First-principles data

Crystal	Symmetry	Functional	Remark	Result
ordered W0.5Mo0.5	Fd-3m, No. 227	PET-OMAD-S (machine-learned potential)	-	relative energy vs. the Cmmm polymorph -0.48 meV/atom
Mg2BaS3	Immm, No. 71	DFT (r2SCAN)	-	volume per atom 23 Å³/atom
Cd2Zn3S4Se	R3m	DFT (PBEsol)	without LO-TO splitting	highest Γ-point phonon frequency 334 1/cm
AlInTlAgF6	F-43m, No. 216	DFT (PBEsol)	doubtful: the cell and its end members may not have kept one structure	ΔE_mix vs. Fm-3m AgTl2AlF6 and Fm-3m AgIn2AlF6 -0.077 meV/atom